crystal; symmetry; system; theory; remark; surface energy γ [J m-2]
(001)-oriented GaSn₂Bi surface; I4̄2d, No. 122; -; r2SCAN+rVV10; -; 0.62
(001)-oriented CuSn₂Sb₃ surface; Cc, No. 9; -; r2SCAN+rVV10; -; 0.64
(112)-oriented NbCuGe surface; P4/nmm, No. 129; -; DFT-r2SCAN; -; 1.76
(310)-oriented Y₂ZnO₄ surface; Fd3̄m, No. 227; -; DFT-r2SCAN; -; 1.03
SnGeO4; Cmmm; (110) surface; DFT-r2SCAN; -; 1.29
Tm4ZrN5; I4/m; (001) surface; DFT-r2SCAN; -; 1.34
(102)-oriented ZnSiN₂ surface; I4̄2d, No. 122; -; DFT-r2SCAN; -; 2.40
chalcopyrite AgInSe2; I-42d; (101) surface; r2SCAN+rVV10; -; 0.46
(010)-oriented Ba₂Tm₂Zn₈O₁₃ surface; Cm, No. 8; -; DFT-r2SCAN; -; 1.20
BZT (Ba₃ZnTa₂O₉); -; (0001)-oriented surface; r2SCAN+rVV10; -; 1.23
(101̄3)-oriented BaTl₂ surface; P6₃/mmc, No. 194; -; r2SCAN+rVV10; -; 0.69
(105)-oriented Rh₅Pt₂ surface; I4/mmm, No. 139; -; DFT-r2SCAN; -; 2.22
(101̄0)-oriented Ta₅Al₃C surface; P6₃/mcm, No. 193; -; DFT-r2SCAN; -; 2.35
Sr2SbH; P4/nmm; (100) surface; r2SCAN+rVV10; -; 0.73
(101̄0)-oriented Zr₆FeTe₂ surface; P6̄2m, No. 189; -; DFT-r2SCAN; -; 1.13
Sr2SF2; P-3m1; (01-12) surface; DFT-r2SCAN; -; 0.54
(101̄1)-oriented NaBiGeTe₃ surface; P3m1, No. 156; -; r2SCAN+rVV10; -; 0.40
(0001)-oriented SrTiTeO₆ surface; P312, No. 149; -; DFT-r2SCAN; -; 0.92
Sr7W4O19; C2/m; (100) surface; r2SCAN+rVV10; -; 0.89
(123̄2)-oriented Y₃VO₆ surface; R3̄, No. 148; -; DFT-r2SCAN; -; 1.46
(011)-oriented Sc₄SiTe₃ surface; P2/c, No. 13; -; DFT-r2SCAN; -; 0.70
(211)-oriented Ag₄SbSe₅ surface; I4/m, No. 87; -; DFT-r2SCAN; -; 0.39
(110)-oriented MgIn₂Te₄ surface; I4̄, No. 82; -; r2SCAN+rVV10; may be polar; 0.55
(110)-oriented L12 MnZn₃ surface; Pm3̄m, No. 221; -; DFT-r2SCAN; -; 1.29
(411)-oriented La₃Au₃Bi₄ surface; I4̄3d, No. 220; -; DFT-r2SCAN; may be polar; 0.88
(110)-oriented Mn₅As₄ surface; Cmc2₁, No. 36; -; DFT-r2SCAN; -; 0.91
BiNb2O6F; Imma; (112) surface; DFT-r2SCAN; -; 0.45
(001)-oriented Ni₇PdSn₈ surface; P1̄, No. 2; NSP calculation; DFT-r2SCAN; -; 1.29
AgGaSeS; Cc; (110) surface; DFT-r2SCAN; -; 0.39
(321)-oriented A15 Nb₃Si surface; Pm3̄n, No. 223; -; DFT-r2SCAN; -; 2.21
NiCu2Zn; P4/mmm; (100) surface, no spin; DFT-r2SCAN; -; 1.92
(201)-oriented Ga₆SnTe₁₀ surface; C2, No. 5; -; r2SCAN+rVV10; may be polar; 0.38